DFT results

r²SCAN predicts that the (100) surface of Ag2HgSiTe4 in I-42m (9.4 Å film) has an ionisation energy of 5.40 eV.

MS2 gives InGa2Al3P6 in Cm (remark: doubtful: it includes the strain energy of another functional's geometry) an excess enthalpy over a mechanical mixture of R3m GaAlP₂ and R3m InAlP₂ of -2.112 meV atom⁻¹.

DFT-LDA gives the neutral O vacancy (V_O) (site 4 of 4) in CdO₆Sn₅ in Pmm2 (24-atom cell, from the pure elements) (remark: doubtful: this method may have relaxed the cell to another structure than the given one) an E_form of 2.97 eV.

HSEsol gives the (001) surface of SiGe in Pmma (16.6 Å film, hydrogen-capped) an ionisation energy of 5.01 eV.

GGA-PBEsol predicts that O substituting for N in ZrN in P63/mmc (1 in 18) (remark: doubtful: it includes the strain energy of another functional's geometry) has an energy of substitution of -1.43 eV.

optB88-vdW gives C₃Ge₅ in Cm a DOS within ~0.4 eV of E_F of 0.130 states/eV per atom.

r²SCAN predicts that Cd₂Hg₂MgTe₆Zn in C2 has a CBM effective mass of 0.08 m0.

r²SCAN predicts that Pt substituting for Ir in LaIrSi3 in I4mm (1 in 5) has a length of lattice vector a of 4.302 Å, a unit-cell edge length c of 9.824 Å, a mean distance between the dopant and its 5 nearest neighbours of 2.437 Å and a relative change in volume per atom of 0.247 %.

optB86b-vdW gives a substitutional Au impurity at the Pd site (Au_Pd) in GeIrPd in P4/nmm (1 in 8) a DOS within ~0.4 eV of E_F of 0.615 states/eV per atom.

DFT-LDA gives a neutral Te vacancy in Ge2STe in Pm (32-atom cell) (remark: doubtful: the k-points may have missed a band edge, or a crossing of bands) a theoretical gap between the highest occupied and lowest unoccupied levels of 0.153 eV.

GGA-PBE gives AlAs₃In₂ in P3m1 a length of lattice vector a of 4.264 Å and a unit-cell edge length c of 20.95 Å.

DFT-LDA gives Mn2FeNi in P4/mmm an enthalpy of formation of 0.16 eV/atom.

r²SCAN predicts that a substitutional Bi impurity at the S site (Bi_S) in Cd₃S₂Se in P3̄m1 (12.5% Bi) has a DOS within ~0.4 eV of E_F of 0.198 states/eV per atom.

In experiments on Li3Sb (α, Na3As type, P63/mmc), the ionisation energy is 3.9 eV (photoemissive threshold). GGA-PBEsol predicts that cubic Li₃Sb(110) surface (9.3 Å film) has an ionisation energy of 3.83 eV.

GGA-PBEsol predicts that ordered Cs₀.₂₅K₀.₇₅(110) surface in P4/mmm (11.3 Å film) has a nearest-neighbor distance averaged over all atoms of 4.527 Å, a slab thickness between the outermost nuclei of 8.387 Å and a shortest interatomic distance of 4.409 Å.

vdW-DF-C09 gives PtTe(112̄0) surface in R3̄m (4.0 Å film) a DOS within ~0.2 eV of E_F of 0.701 states/eV per atom.